First-principles data

Task: estimate the r2SCAN+U result for lead copper vanadate hydroxide (space group Pnma, no. 62).
Answer: maximum integrated spin magnetization within an atomic sphere 0.72 μ_B, splitting between spin-up and spin-down bands averaged over the top 1 eV of filled states 0.019 eV, splitting between spin-up and spin-down bands averaged over the bottom 1 eV of empty states 0.009 eV and energy of the lowest competing magnetic order relative to the lowest altermagnetic order 0.6 meV per magnetic atom